Calculated properties

## LiCuZnHfS4 [P222]
BLYP results
E_f: -1.1 eV/atom